Simulation summary

Crystal  Symmetry  System  Theory  Remark  Result
Si  -  S-Ge pair (S_Si–Ge_Si)  r2SCAN  -  (+/2+) double donor level above the valence band 0.22 eV; (0/+) donor level above the valence band 0.62 eV
C₆H₅K₂NaO₇  #2  N-for-O substitution (N_O), site 2i at 0.41 0.09 0.2  HSE06  -  (0/+) donor level above the valence band 2.41 eV; (0/+) donor level below the conduction band 3.83 eV; (-/0) acceptor level above the valence band 3.64 eV; (-/0) acceptor level below the conduction band 2.60 eV
Os₂Si₃  #60  Sb-for-Si substitution (Sb_Si), site 8d at 0.13 0.4 0.4  HSE06  -  (0/+) donor level above the valence band 1.42 eV; (0/+) donor level below the conduction band 0.00 eV
ScInTe₃  #36  missing Sc atom (v_Sc)  HSE06  -  (3-/2-) triple acceptor level above the valence band 0.56 eV; (3-/2-) triple acceptor level below the conduction band 0.60 eV
Bi₂O₂Se  #15  antisite O on the Se sublattice (O_Se)  HSE06  -  (0/2+) transition level above the valence band 0.80 eV; (0/2+) transition level below the conduction band 0.81 eV
Ru₃Al₂Si₃  #2  P-for-Si substitution (P_Si), site 2i at 0.46 0.58 0.65  r2SCAN with HSE06 band edges  further charges may be stable  (0/+) donor level above the valence band 0.60 eV; (0/+) donor level below the conduction band 0.00 eV
Mg2Si2AsP3  C2  As vacancy  HSE06  -  (-/0) acceptor level above the valence band 1.26 eV; (-/0) acceptor level below the conduction band 0.68 eV
Lu₃Ga₅O₁₂ garnet  -  F-for-O substitution (F_O)  HSE06  further charges may be stable  (0/+) donor level above the valence band 5.18 eV; (0/+) donor level below the conduction band 0.03 eV
Cu₂ZnSnSe₃S  #1  Sb-for-Sn substitution (Sb_Sn)  HSE06  -  (0/+) donor level above the valence band 0.51 eV; (0/+) donor level below the conduction band 0.40 eV
MgCd₃Se₄  #215  Cd self-interstitial (Cdᵢ)  r2SCAN+rVV10 with HSE06 band edges  further charges may be stable  (+/2+) double donor level above the valence band 1.94 eV; (+/2+) double donor level below the conduction band 0.10 eV; (0/+) donor level above the valence band 2.01 eV; (0/+) donor level below the conduction band 0.02 eV
Cu₂MgSiSeS₃  #8  Al-for-Mg substitution (Al_Mg)  HSE06  -  (0/+) donor level above the valence band 2.21 eV; (0/+) donor level below the conduction band 0.47 eV; (-/0) acceptor level above the valence band 2.44 eV; (-/0) acceptor level below the conduction band 0.25 eV
wolframite-type ScTaO4  P2/c  Mg on Sc's site  r2SCAN with HSE06 band edges  further charges may be stable  (0/3+) transition level above the valence band 0.56 eV; (0/3+) transition level below the conduction band 5.24 eV; (-/0) acceptor level above the valence band 1.03 eV; (-/0) acceptor level below the conduction band 4.77 eV
Mg₂HfO₄  #12  Al-for-Hf substitution (Al_Hf)  HSE06  further charges may be stable  (-/0) acceptor level above the valence band 0.94 eV; (-/0) acceptor level below the conduction band 4.54 eV
Sn₃GeSe₄  #6  P-for-Se substitution (P_Se), site 1a at 0.4 0 0.25  HSE06  -  (-/0) acceptor level above the valence band 0.00 eV; (-/0) acceptor level below the conduction band 0.95 eV
Sr₂ScTaO₆  #14  La-for-Sr substitution (La_Sr)  HSE06  further charges may be stable  (0/+) donor level above the valence band 5.09 eV; (0/+) donor level below the conduction band 0.00 eV
RbLaW2O8  C2/m  W on La's site  HSE06  -  (2-/0) transition level above the valence band 4.13 eV; (2-/0) transition level below the conduction band 1.07 eV; (3-/2-) triple acceptor level above the valence band 4.86 eV; (3-/2-) triple acceptor level below the conduction band 0.33 eV
rutile TiO₂  #136  H-H pair (Hᵢ–Hᵢ)  HSE06  sensitive to the host's soft mode  (0/2+) transition level above the valence band 3.15 eV; (0/2+) transition level below the conduction band 0.23 eV
wurtzite GaN  P63mc  Br on N's site  HSE06  further charges may be stable  (+/2+) double donor level above the valence band 3.09 eV; (+/2+) double donor level below the conduction band 0.11 eV; (0/+) donor level below the conduction band 0.03 eV
Sc2S3  Fddd  N on S's site, site 32h at 0.12 0.37 0.21  r2SCAN with HSE06 band edges  -  (-/+) transition level above the valence band 0.20 eV; (-/+) transition level below the conduction band 1.79 eV
orthorhombic LaScO₃  -  F-for-O substitution (F_O), site 4c at 0.47 0.25 0.6  r2SCAN with HSE06 band edges  further charges may be stable  (-/+) transition level above the valence band 5.53 eV; (-/+) transition level below the conduction band 0.32 eV
SrBe₃O₄  #190  Pr-for-Sr substitution (Pr_Sr)  HSE06  further charges may be stable; 4f levels left out  (0/+) donor level above the valence band 4.92 eV; (0/+) donor level below the conduction band 0.80 eV; (-/0) acceptor level above the valence band 5.44 eV; (-/0) acceptor level below the conduction band 0.28 eV
BaSr₂GaO₄F  #140  missing Ba atom (v_Ba)  r2SCAN with HSE06 band edges  -  (2-/-) double acceptor level above the valence band 1.42 eV; (2-/-) double acceptor level below the conduction band 4.31 eV
Ca₂ZnN₂  #139  Tm-for-Ca substitution (Tm_Ca)  r2SCAN with HSE06 band edges  further charges may be stable; 4f levels left out  (0/+) donor level above the valence band 1.47 eV; (0/+) donor level below the conduction band 0.18 eV
Sr3Ta6Si4O26  P-62m  Al on Si's site  r2SCAN with HSE06 band edges  further charges may be stable  (-/0) acceptor level above the valence band 1.21 eV; (-/0) acceptor level below the conduction band 3.50 eV
HfGeO4  I41/a  Sb on Ge's site  r2SCAN with HSE06 band edges  further charges may be stable  (-/+) transition level above the valence band 4.15 eV; (-/+) transition level below the conduction band 2.06 eV
wurtzstannite Cu₂ZnSnS₄  -  Mg-for-Cu substitution (Mg_Cu)  HSE06  further charges may be stable  (0/+) donor level above the valence band 1.20 eV; (0/+) donor level below the conduction band 0.02 eV
La₂ScAlO₆  #14  N-for-O substitution (N_O), site 4e at 0.33 0.23 0.04  r2SCAN with HSE06 band edges  further charges may be stable  (2+/3+) triple donor level above the valence band 1.18 eV; (2+/3+) triple donor level below the conduction band 4.73 eV; (0/2+) transition level above the valence band 1.45 eV; (0/2+) transition level below the conduction band 4.45 eV; (-/0) acceptor level above the valence band 2.10 eV; (-/0) acceptor level below the conduction band 3.81 eV
Mg2P2Se6  R-3  Br on Se's site  HSE06  -  (0/+) donor level above the valence band 1.35 eV; (0/+) donor level below the conduction band 1.66 eV; (-/0) acceptor level above the valence band 1.52 eV; (-/0) acceptor level below the conduction band 1.49 eV
MoSeS  P-3m1  F on Se's site  DD-RSH-CAM  -  (0/+) donor level above the valence band 0.24 eV; (0/+) donor level below the conduction band 1.04 eV
BaY₂O₄  #62  missing O atom (v_O), site 4c at 0.07 0.25 0.57  HSE06  further charges may be stable  (+/2+) double donor level above the valence band 3.10 eV; (+/2+) double donor level below the conduction band 1.75 eV; (0/+) donor level above the valence band 4.23 eV; (0/+) donor level below the conduction band 0.62 eV
LaBiCu2O2Se2  P4mm  Pb on Bi's site  HSE06  -  (-/0) acceptor level above the valence band 0.01 eV; (-/0) acceptor level below the conduction band 1.00 eV
Rb₂Pd₃Se₄  #70  Rb self-interstitial (Rbᵢ)  HSE06  further charges may be stable  (0/+) donor level above the valence band 1.52 eV; (0/+) donor level below the conduction band 0.11 eV